PBE run on Na4I3Br (Cmcm) finished: calculated minimum direct band gap = 3.48 eV
HSE06 run on WTeO6 (R-3, rhombohedral) finished: calculated minimum direct band gap = 3.93 eV
HSE06 run on CsBiF4 (R-3m) finished: calculated minimum direct band gap = 6.08 eV
HSE06 run on LiAuSe (Cmcm) finished: calculated minimum direct band gap = 2.75 eV
HSE06 run on bismuth telluride (C2/m, monoclinic) finished: calculated minimum direct band gap = 0.66 eV; vs measured: Bi2Te3 (R-3m): smallest direct gap 0.18 eV
HSE06 run on GeH3Br (P21/c, monoclinic) finished: calculated minimum direct band gap = 5.48 eV
HSE06 run on Cs2InPaO5 (Imma) finished: calculated minimum direct band gap = 3.59 eV
HSE06 run on RhTeI (P3m1, trigonal) finished: calculated minimum direct band gap = 1.54 eV